cyclo[CH2CHCHCHCHCH] adsorbed on W(110) by rev-vdW-DF2 (remark: this method missed its lab check) -> formation energy with CH4(g) and H2(g) as reference states 3.94 eV
short-circuited Rh(001)/KNbO3(001)/Rh(001) capacitor with a tetragonal P4mm film, 17 cation planes thick, ending in NbO2, fcc Rh strained to fit the film, abrupt single-domain model by PBEsol on r2SCAN+rVV10 geometries (remark: the same calculation in HSE06 missed its lab check; sensitive to the k-mesh; carriers spilled into the film in r2SCAN+rVV10, so barriers and fields reflect a pinned band edge, not the interface) -> E_C − E_F at the interface that the polarisation points away from 0.04 eV, electron Schottky barrier height with polarization pointing toward the interface -0.50 eV, hole barrier height for polarization directed away from the interface 1.51 eV, hole Schottky barrier height with polarization pointing toward the interface 2.04 eV
Au cluster with 5 atoms on θ-TaN(0001), the next N sites being fully occupied by NH, minimum-energy configuration found, non-reacted with the surface by RPBE (remark: the same calculation in r2SCAN+rVV10 missed its lab check; a larger cell may hold a lower, longer shape; the program warned about an electronic state; an idealized termination) -> cluster binding energy per atom vs. separated adatoms on the surface (positive = bound) 0.82 eV, energy to remove one atom from the cluster as an isolated adatom 1.09 eV, energy per atom relative to the bulk metal 0.87 eV, average energy per atom needed to remove all atoms of the cluster from the surface to vacuum as free atoms 1.58 eV, energy required to break up into separate 3- and 2-atom clusters on the surface 0.99 eV
aluminium in Fm-3m, #225, freestanding [100]-oriented nanowire, 1.03 nm in diameter,, periodic cell containing 21 atoms by PBEsol on rescaled r2SCAN geometries (remark: not checked against measurements) -> energy per atom relative to the bulk crystal at 0 K 0.500 eV atom⁻¹, effective surface energy γ_eff at 0 K (excess energy per nominal area) 1.28 J m⁻²
low-density amorphous InGaZnO4 (mass density 4.75 g/cm³) containing an O_i defect, peroxide site, bond lengths at q = 0: O(1)–Zn 1.92 Å, O(1)–In 2.20 Å, O(2)–In 2.14 and 2.31 Å by DD-PBE0 (remark: a learned potential made the glass; not checked against measurements, and a related check on crystals missed; one site in one model; includes a lasting rearrangement of the glass) -> E_c − ε(0/2-) 1.33 eV, ε(0/2-) − E_v 2.99 eV
Hf0.5Zr0.5O2:(Y,Nb) in the polar Pca2₁ phase, on 12.5% and 12.5% of cation sites respectively, σ = 0, Hf12Zr12Y4Nb4O64 SQS (one configuration), homogeneous P reversal through Pbcm, O anions traversing the metal planes by DFT-PBEsol (remark: the same calculation in r2SCAN+rVV10 missed its lab check; real films switch at far lower fields) -> forward intrinsic coercive field (maximum-slope estimate from the switching path) 15.3 MV/cm, intrinsic E_c from the steepest slope of the path (backward) 15.9 MV/cm
Si(111) with one F on each top Si atom, etch step (*Si)3Si• + CH3Cl(g) → (*Si)3SiCl + CH3(g) (the dangling bond taking Cl from CH3Cl), cell area 1.15 nm² by RPBE//r2SCAN+rVV10 (remark: r2SCAN+rVV10 missed its lab check on barriers; semilocal DFT tends to lower or remove radicals' barriers) -> activation barrier relative to the adsorbed state 0.25 eV, ΔE_TS (relative to the separated reactants) 0.30 eV, activation energy of the reverse reaction, measured from the adsorbed products 0.46 eV, E_a,overall (largest rise from any state to a later one, incl. desorption) 0.30 eV
an O vacancy near the interface of HfO2/SiO2 on Si(001), 2.6 Å into the amorphous SiO2 from interface 3, the second interface of SiO2 with HfO2, at a site bonded to 1 Hf + 1 Si, Fermi level at the VBM of Si, against O2 molecules by hybrid DFT (HSE06) (remark: one site in one model; not checked against measurements) -> formation energy of the defect with charge q = +2 5.58 eV, formation energy of the defect with charge q = +1 5.92 eV, formation energy of the defect with charge q = 0 6.26 eV
polar orthorhombic (Pca21) ZrO2 with uncompensated vacancies on 1.56% of the O sites, (111) film at +2% biaxial strain, Zr32O63 cell by r2SCAN+rVV10 -> average transverse effective charge Z*_T of Zr 5.33 e, average transverse effective charge Z*_T of O -2.71 e
the gas-phase dissociative electron attachment e⁻ + TeEt2 → TeEt + C2H5⁻ by CCSD(T)//ωB97X-D3(BJ) (remark: not checked against measurements) -> reaction threshold energy from thermochemistry at 0 K 2.38 eV
NiSi in Pnma, Cu migration by the vacancy mechanism, on Ni's site, paired with a vacancy of Ni, axes b < a < c, rich limits set by the pure elements or spontaneous vacancies, ignoring other compounds by PBEsol on r2SCAN geometries (remark: the same calculation in r2SCAN missed its lab check; diffusion in real samples may be far faster) -> activation energy of diffusion with equilibrium vacancies, Ni-rich 4.47 eV, activation energy of diffusion with equilibrium vacancies, Si-rich 3.29 eV
clean Rh(111), surface Rh atom (bonded to 9 Rh, and to Si of the adsorbate; 0.1 Å above the adsorbate-free surface's top heavy atom; one of 2 alike) beside reacted SiH2I2 (split into SiH (on Rh), H (on Rh) and 2 × I (on Rh)), adsorption density 1.01 nm⁻² by r2SCAN+rVV10 (remark: other products may be lower) -> shortest Rh–Rh bond length 2.66 Å, largest bonded Rh–Rh distance 2.78 Å, bond length between surface Rh and adsorbate Si 2.29 Å
methyl-functionalized amorphous SiO2 (model of SiOCH) with 2.8 Si-CH3/nm² and 1.4 OH/nm², reaction OH* + CF3COOH → O2CCF3* + H2O, at a gas pressure of 10 Pa, in a 1.45 nm² simulation cell by transition-state theory on HSE06-D3(BJ)//r2SCAN+rVV10 (remark: r2SCAN+rVV10 missed its lab check on sticking probabilities; one patch of a glass that a learned potential made; the slab may have a lower form) -> log10 of the site-normalised net rate (s⁻¹) at 150 °C, parallel reactions not considered -5.7, log10 of the site-normalised net rate (s⁻¹) at 250 °C, parallel reactions not considered -4.8, log10 of the site-normalised net rate (s⁻¹) at 350 °C, parallel reactions not considered -4.2, log10 of the site-normalised net rate (s⁻¹) at 450 °C, parallel reactions not considered -3.8
isolated TiO2(100) slab of 8 cation layers cleaved from bulk anatase (I41/amd), (2×1) cell, 7 HF(ads)/72 Å² on each side by one-shot HSE06 on r2SCAN+rVV10 orbitals and geometries (remark: not checked against measurements; some molecules are loosely bound and turn easily; sensitive to the arrangement of H) -> ionisation potential shift relative to the clean slab (measured from the bulk valence band maximum, averaged over the two faces) 1.07 eV
polar orthorhombic (Pca21) Hf0.5Zr0.5O2 with Al on 6.25% of the cation sites, Sc on 6.25% of the cation sites and compensating vacancies on 3.12% of the O sites, stress-free, one quasi-random Hf14Zr14Al2Sc2O62 cell, uniform polarization reversal through the tetragonal structure by r2SCAN+rVV10 (remark: a more distorted form of the stress-free polar phase is lower) -> mean anion displacement relative to the cations 0.473 Å, effective charge of an anion over its travel -1.96 e
atomic N adsorbed on Ir(211) precovered with 11.0 F per nm², 1.09 nm² cell by rev-vdW-DF2 (remark: the layer rearranges into a higher form than its reference, and a lower one may exist) -> minimum adsorbate–surface N–Ir distance 1.83 Å